r²SCAN predicts that a phosphorus-on-indium antisite neighboring a phosphorus-on-indium antisite in InP (charge -2, C1 symmetry, local vibrational mode: the 10th highest of 10 found about its light atoms, shared by the defect's P and P, in a phonon gap) (remark: further local modes may be missing) has an angular deviation from ⟨110⟩ of the motion of one atom of the defect's phosphorus pair of 17 °.